Calculated properties

trigonal Hf₂Ru₅OsAl₄ (space group P3̄m1)
functional: r²SCAN
calculated density: 11.00 g cm⁻³
decomposition energy (negative if stable): 34 meV atom⁻¹
E_coh per atom: 6.28 eV atom⁻¹
electronic DOS g(EF): 0.65 per eV per atom

V2WRe4Al (space group I4/mmm), (101) surface
functional: r²SCAN
electron work function: 4.71 eV

NaSr2Zr2Zn8 (space group R3m)
functional: PBEsol
bulk modulus: 37 GPa

orthorhombic RaCu₄Se₃ (space group Cmcm)
functional: HSE06
computed energy gap: 0.79 eV

tetragonal BaAc₂S₄ (space group I4̄2d)
functional: r2SCAN+rVV10
heat of formation: -2.56 eV atom⁻¹

Mg5Zn21Ga2Se28 (space group Cm)
functional: r2SCANh
total magnetic moment per atom: 0.00 μB per atom

orthorhombic CaAlCrO₄(001) slab (space group Pnma)
functional: r²SCAN
valence band maximum below the vacuum level: 5.28 eV

rhombohedral YHf₆N₉(0001) slab (space group R3̄)
functional: r²SCAN
valence band maximum below the vacuum level: 3.25 eV

rhombohedral Th₅InAs₄ (space group R3̄m)
functional: r²SCAN
total magnetic moment per atom: 0.00 μB per atom

orthorhombic CuNbMo₂S₆ (space group Pnma)
functional: r2SCAN+rVV10
G-modulus: 48 GPa
Young's modulus: 122 GPa

trigonal CsSc₂₁As₁₈Te₆ (space group P3̄1m)
functional: r2SCAN+rVV10
heat of formation: -1.52 eV atom⁻¹

La4Cu2Te3 (space group C2/m), (10-1) surface
functional: PBEsol
electron work function: 3.21 eV

orthorhombic Sr₃Ti₄O₁₁ (space group Cccm)
functional: r2SCAN+U
mean atomic volume: 11.9 Å^3/atom

trigonal Zr₂Ta₂In₂C₃ (space group P3̄m1)
functional: a learned potential, on slabs that it relaxed and DFT didn't
area-weighted surface energy of the Wulff shape (MLIP-relaxed slabs, no DFT relaxation): 1.20 J/m^2
Wulff area fraction of the main facet family from slabs relaxed with a machine-learning potential but not with DFT: 54 %
equilibrium crystal shape (ECS) flatness (slabs relaxed by ML potential, not DFT): 2.12
elongation of the Wulff construction from slabs optimized with a machine learning interatomic potential but not with DFT: 1
equilibrium morphology sphericity (slabs optimised by ML potential, not by DFT): 0.77

cubic Ti₁₆Ru₁₅Ag (space group Fm3̄m)
functional: r²SCAN
total magnetic moment per atom: 0.00 μB per atom

triclinic La₄Si₄O₁₃(001) slab (space group P1̄)
functional: r²SCAN
surface energy: 0.78 J/m^2